Calculated properties

With r2SCAN, we obtain for an In atom (bonded to 5 O; 3.94 Å from the defect) at interstitial H (charge -1; as H on metal; nearest metals Ga at 1.6 Å, In at 2.0 Å, Ga at 2.7 Å, In at 2.7 Å and Ga at 3.3 Å) in amorphous InGaO_x (In/Ga = 1/1) (remark: such values missed their lab check, which had only other elements; a learned potential made the glass; usually not the lowest form at this charge) a nuclear quadrupole interaction constant C_Q(¹¹⁵In) of -240 MHz and a ηQ of 0.43.
With HSE06 on r²SCAN geometries, we obtain for an In atom (bonded to 5 O and 1 H; to 6 O without the defect; 2.03 Å from the defect) at an O vacancy holding one H (charge +1; as H on metal; the missing O was bonded to 2 In and 1 Ga; nearest metals In at 2.1 Å, In at 2.3 Å, Ga at 2.7 Å, Zn at 3.0 Å and Ga at 3.2 Å) in non-crystalline In–Ga–Zn oxide with [In]:[Ga]:[Zn] = 2:1:3 (remark: such values missed their lab check, which had only other elements; a learned potential made the glass; includes a lasting rearrangement of the glass; the sign means little, as η is near 1) a nuclear quadrupole interaction constant C_Q(¹¹⁵In) of -211 MHz.
Calculations on an In atom (bonded to 5 O at 2.09 to 2.22 Å) in amorphous InZnO_x (In/Zn = 2/1) (melt-quench model no. 7, without defects) with LAK on r²SCAN geometries (remark: such values missed their lab check, which had only other elements; a learned potential made the glass; the sign means little, as η is near 1) yield a nuclear quadrupole interaction constant C_Q(¹¹⁵In) of 157 MHz.
With LAK on r²SCAN geometries, we obtain for an In atom (bonded to 6 O; 3.50 Å from the defect) at an O vacancy (charge 0; the missing O was bonded to 4 In; nearest metals In at 1.9 Å, In at 2.3 Å, In at 2.5 Å, In at 2.7 Å and Zn at 3.1 Å) in amorphous InZnO_x (In/Zn = 5/1) (remark: such values missed their lab check, which had only other elements; a learned potential made the glass; it may ionize in a larger cell) a nuclear quadrupole interaction constant C_Q(¹¹⁵In) of -92 MHz.
With HSE06 on r²SCAN geometries, we obtain for an In atom (bonded to 5 O; 3.37 Å from the defect) at an O vacancy (charge +2; the missing O was bonded to 3 In; nearest metals In at 2.3 Å, In at 2.4 Å, In at 3.3 Å, In at 3.4 Å and In at 4.0 Å) in glassy In2O3 (remark: such values missed their lab check, which had only other elements; a learned potential made the glass; includes a lasting rearrangement of the glass) a nuclear quadrupole interaction constant C_Q(¹¹⁵In) of 195 MHz.
Calculations on an In atom (bonded to 6 O; 3.45 Å from the defect) at an O vacancy holding one H (charge -1; as H on metal; the missing O was bonded to 3 In and 1 Ga; nearest metals In at 1.9 Å, In at 2.0 Å, Ga at 2.1 Å, In at 2.7 Å and Ga at 3.7 Å) in amorphous InGaO_x (In/Ga = 3/1) with r2SCAN (remark: such values missed their lab check, which had only other elements; a learned potential made the glass; it may ionize in a larger cell; metals trap two of the electrons, and in HSE06 such forms are almost never as stable as charge +1; the sign means little, as η is near 1) yield a nuclear quadrupole interaction constant C_Q(¹¹⁵In) of -87 MHz and a ηQ of 0.98.
Calculations on an In atom (with a share of the trapped electrons; neighbours O at 2.17, 2.21, 2.22, 2.23 and 2.30 Å; nearest metal Ga at 2.84 Å; 1.88 Å from the defect) at an O vacancy (charge 0; the missing O was bonded to 1 In and 2 Ga; nearest metals Ga at 1.5 Å, In at 1.9 Å, Ga at 2.4 Å, Ga at 3.3 Å and Ga at 3.7 Å) in non-crystalline In–Ga–Zn oxide with [In]:[Ga]:[Zn] = 2:3:1 with r2SCAN (remark: such values missed their lab check, which had only other elements; a learned potential made the glass; the sign means little, as η is near 1) yield a nuclear quadrupole interaction constant C_Q(¹¹⁵In) of 92 MHz and a ηQ of 0.93.
With r2SCAN, we obtain for an In atom (bonded to 6 O; 3.30 Å from the defect) at interstitial H (charge -1; as a hydroxyl; nearest metals Ga at 2.5 Å, In at 2.5 Å, In at 2.9 Å, In at 2.9 Å and Ga at 2.9 Å) in amorphous InGaO_x (In/Ga = 2/1) (remark: such values missed their lab check, which had only other elements; a learned potential made the glass; metals trap two of the electrons, and in HSE06 such forms are almost never as stable as charge +1; includes a lasting rearrangement of the glass) a nuclear quadrupole interaction constant C_Q(¹¹⁵In) of -329 MHz and a ηQ of 0.80.